Calculated properties

| crystal | system | method | remark | ΔE(upright or heaped − flat-lying) [eV] |
|---|---|---|---|---|
| 2-atom Ag cluster on the bare RuAl(110) surface | unreacted with the surface | DFT-PBEsol | the same calculation in r2SCAN+rVV10 missed its lab check | 1.82 |